Simulation summary

Task: estimate the DFT-PBE result for a (001)-oriented HfZrN2 surface (I4_1/amd, tetragonal) (6.8 Å thick layer).
Answer: E_vac − EF 2.26 eV

Q: What does DFT-PBE give for a (11-20) film of HfSn (about 8 Å thick, with Rh for the outermost Hf)?
A: The calculated electronic band gap is 0.00 eV.